Calculated properties

Calculations on Ag2 Cu3 Ni1 Sn2 (Pm) (ε_biax = -1.2% in the (001) plane) with PET-OMat-S (machine-learned potential) yield an average volume per atom of 15.8 Å³/atom. With WC, we obtain for ordered InTe0.5S0.5 (Fmmm) (ε_biax = -1% in the (001) plane) a calculated energy gap of 0.00 eV.